Within PET-OMAD-S (machine-learned potential), D019 Ti3In (space group P63/mmc) is found to have an E_form of -0.2 eV per atom.
Within DFT-PBEsol, the (110) face of PbBi (space group P4/mmm) (4.9 Å film) is found to have a surface energy σ of 0.3 J m-2.